Simulation summary

## L21 TiCo2Si
r2SCAN results
density ρ: 6.90 g/cm^3
energy relative to the most stable decomposition products: -98 meV atom⁻¹
energy of cohesion: 5.39 eV/atom
DOS(EF): 0.20 per eV per atom

## Bi3EuBa2Li3 in P63/mcm
HSE06 results
theoretical min. direct gap: 0.99 eV

## Ni2CuCa3N3 in Cccm
r2SCAN results
net magnetization: 0.00 μB per atom

## V2LiOF7 in P-4c2
r2SCAN+U+rVV10 results
theoretical min. direct gap: 0.97 eV

## AlZnNaN2 in Pnma
the learned potential PET-MAD, at its own relaxed structure and not DFT's results
MLIP-relaxed volume: 11.42 Å^3/atom
ML-potential energy of formation for structures optimised with the same potential: -0.650 eV/atom
ΔE_MLIP vs. competing phases (all phases MLIP-relaxed): 92 meV atom⁻¹

## RuNaKO4 in Pnna
r2SCAN results
V/N: 14.2 Å^3/atom

## Cs4AuInSn3 in P1
HSEsol results
theoretical E_gap: 0.73 eV

## In3Na in Pnma
r2SCAN results
net magnetization: 0.00 μB per atom

## TiPbO2 in Pca21
r2SCAN+U+rVV10 results
theoretical E_gap: 0.00 eV

## LaCO in C2/m
r2SCAN+rVV10 results
V/N: 17.1 Å^3/atom

## LuSbO4 in Pnnm, no spin
r2SCAN results
V/N: 13.4 Å^3/atom

## WAg2CaS4 in P3
r2SCAN results
density ρ: 5.49 g/cm^3
energy relative to the most stable decomposition products: 79 meV atom⁻¹
energy of cohesion: 4.37 eV/atom

## AlMnBa2N3 in P-1
r2SCAN results
V/N: 17.4 Å^3/atom

## LiBaMgSbTe in Pnma
HSE06+D3 results
theoretical E_gap: 1.43 eV

## IrNi2Cr in Pmma
r2SCAN results
V/N: 12.0 Å^3/atom

## Cu5C2S in P1
r2SCAN results
net magnetization: 0.00 μB per atom

## VCu2Au in P4/mmm
r2SCAN results
site magnetic moment (max.): 2.44 Bohr magnetons
volume magnetization μ0M: 0.00 T
magnitude of the spin polarisation P at the Fermi energy: 0.00 %
energy of the lowest non-ferromagnetic order relative to the ferromagnetic state: -10 meV per magnetic atom

## Bi6Po2Te4Se3 in P-3m1
r2SCAN+D4 results
bulk modulus: 29 GPa

## spinel Cr2CdSe4 in Fd-3m
HSE06 results
theoretical min. direct gap: 1.62 eV
lab value: band gap 1.3 eV (spinel, 298 K, approximate)

## ordered HfTe0.5Se0.5 in P-6m2, (11-21) face
r2SCAN results
workfunction: 3.68 eV

## SnCr6Mg in Cmcm
r2SCAN results
theoretical min. direct gap: 0.18 eV

## BiCrVTi5 in Pmm2, double counting: fixed, bands: pbesol, kelvin: 300
PBEsol+DMFT at 300 K with a fixed double counting, paramagnetic results
paramagnetic DMFT band gap: 0.0 eV
DMFT quasiparticle mass enhancement m*/mb: 1.99
coefficient of the T-linear electronic heat capacity per formula unit in DMFT: 72.9 mJ/(mol K²)
largest long-lived local moment along one axis in paramagnetic DMFT: 1.58 Bohr magnetons
maximum root-mean-square z component of the instantaneous local moment in DMFT: 2.77 Bohr magnetons

## ZnGeSb2 in P21/m
r2SCAN+rVV10 results
shear elastic modulus: 30 GPa
elastic modulus (E): 75 GPa

## NiNb2N4 in P-1
r2SCAN results
net magnetization: 0.00 μB per atom

## Ni4SrSi in P4/nmm
r2SCAN results
density ρ: 5.84 g/cm^3
energy relative to the most stable decomposition products: 201 meV atom⁻¹
energy of cohesion: 4.32 eV/atom
DOS(EF): 0.69 per eV per atom

## Ge3WN6 in P3m1
r2SCAN results
theoretical min. direct gap: 1.52 eV

## Pd3Cs2Se4 in Fmmm
HSEsol results
theoretical E_gap: 1.83 eV

## FeP3N6 in I-42d
r2SCAN+rVV10 results
net magnetization: 0.00 μB per atom

## zinc-blende LiF
HSE06 results
theoretical E_gap: 10.17 eV
lab value: LiF (Fm-3m): band gap 13.6 eV (direct)

## Al3FeZnCu2Te8 in Cmm2, (001) face
r2SCAN+rVV10 results
surface energy: 0.42 J m-2

## Sn2WO7 in P21
r2SCAN+rVV10 results
density ρ: 7.36 g/cm^3
energy relative to the most stable decomposition products: 21 meV atom⁻¹
energy of cohesion: 5.61 eV/atom

## RhSbTeO6 in P-31c
r2SCAN+rVV10 results
theoretical min. direct gap: 0.94 eV